Calculated properties

MgNa<sub>2</sub>SnSSe<sub>3</sub> (Cm), same cell size and shape as MgAg<sub>2</sub>SnSSe<sub>3</sub> / r²SCAN / lowest optical phonon at the zone centre (negative if imaginary) 43.63 cm⁻¹
InAlSb2 (R3m) / optPBE-vdW / lowest optical phonon at the zone centre (negative if imaginary) 28.70 cm⁻¹
CaRu<sub>2</sub>P<sub>2</sub> (I4/mmm) / HSE / lowest optical phonon at the zone centre (negative if imaginary) 165.4 cm⁻¹
SiSeH<sub>2</sub> (Cm) / DFT-LDA / lowest optical phonon at the zone centre (negative if imaginary) 115.4 cm⁻¹